Formula, System, Theory, Remark, net spin magnetic moment in charge state -2 [μ_B], "d(Zr–Zr), shortest across the vacancy in the -2 charge state [angstrom]"
O vacancy near the interface of the (001) face of monoclinic ZrO2 on amorphous SiO2, "in monoclinic ZrO2, 5.9 Å from interface 1, at a 3-Zr coordinated site", HSE, one site in one model, 0.00, 3.22